- HfFe4Al8 (I4/mmm), Ga substituting for Al (12-fold site), 1 in 32: r2SCAN D(E) averaged from about 0.4 eV below to about 0.4 eV above E_F 0.439 states/eV per atom, spin polarization ratio near the Fermi energy -23.59 %, cell spin magnetic moment 25.45 μ_B, largest single-site spin moment (m_max) 1.925 μ_B
- Y2IrAuC (P4/mmm), Ni substituting for Au, 25% Ni: r2SCAN D(E) averaged from about 0.4 eV below to about 0.4 eV above E_F 0.373 states/eV per atom